Simulation summary

Compound  Case  Theory  Remark  Fermi level above the monoclinic HfO2 VBM at which charge states +2 and +1 have equal formation energy [eV]  Fermi level above the monoclinic HfO2 VBM at which charge states +1 and 0 have equal formation energy [eV]
V_O near the interface of m-HfO2 (001) over amorphous SiO2  2.5 Å from interface 1 on the m-HfO2 side, 4-fold Hf-coordinated site  TASK  one site in one model; a metastable level in HSE06; the same calculation in HSE06 missed its lab check  3.42  3.27